Computed values

| Compound | Symmetry | System | Functional | Result | experiment |
|---|---|---|---|---|---|
| MoSe₄Sn | Cm | neutral vacant selenium site (next to 2 Mo and 1 Sn), 36-atom cell | DFT-HSE06 | average DOS within approximately ±0.4 eV of the Fermi level 0.273 states/eV per atom | - |
| AsFO | P2₁/c | magnesium on the arsenic site, 1 in 8 | DFT-r2SCAN | net magnetic moment of the simulation cell (spin only) 1 μB; max. atomic spin moment ms 0.191 μB | - |
| MgAgCl3 | P21/m | - | BEEF-vdW | electron band mass 0.40 mₑ | - |
| C₅FTi₆ | C2/m | neutral vacant titanium site (site 1 of 2), 36-atom cell, from the pure elements | DFT-r2SCAN | E_form 6.24 eV | - |
| MoRh(110) surface | P4/mmm | 5.8 Å film | MS0 | computed band gap Eg 0.00 eV | bulk MoRh (phase not stated): band gap = 0 eV (a metal, no gap) |
| ZrAuCu | I4mm | (100) surface, 6.8 Å film | DFT-PBEsol | vacuum work function 3.90 eV | - |
| Fe3Pd4Ni | C2/m | - | DFT-PBEsol | average DOS within approximately ±0.4 eV of the Fermi level 0.857 states/eV per atom; spin polarization near EF -57.57 %; max. atomic spin moment ms 3.166 μB | - |
| Y2Sc5InN8 | R3m | - | DD-RSH-CAM | computed largest gap near EF 1.300 eV; computed HOMO-LUMO energy gap ΔEHL 1.300 eV | - |
| AuCa₄Zn(101) surface | P4/mmm | 10.5 Å film | optB88-vdW | average DOS within approximately ±0.2 eV of the Fermi level 0.983 states/eV per atom | - |
| AgMo₃ | Cmmm | - | DFT-PBEsol | wavenumber of the lowest-lying optical phonon at the Brillouin zone centre (negative if imaginary) 23.31 1/cm | - |
| Ag₂SeSiTe₂(010) surface | Cmc2₁ | 7.4 Å film | DFT-r2SCAN | E_vac − E_CBM 4.07 eV | - |
| OSSn | P2₁3 | - | SevenNet-0 (machine-learned potential) | E_mix (ref. SnO₂ and SnS₂, both Pa-3) 29.59 meV/atom | - |
| AlCoCu₂(11-20) surface | R3m | 6.5 Å film | DFT-PBEsol | surface energy 1.76 J/m^2 | - |
| PtSc₂Sn(110) surface | P4/mmm | 4.6 Å film | DFT-r2SCAN | surface energy 1.00 J/m^2 | - |
| PdTa2Te6 | C2/m | - | DFT-r2SCAN | average DOS within approximately ±0.2 eV of the Fermi level 0.245 states/eV per atom | - |
| K₂S₃Ti | C2/c | neutral vacant sulfur site (6-fold site), 24-atom cell, from the pure elements | DFT-PBEsol | E_form 2.47 eV | - |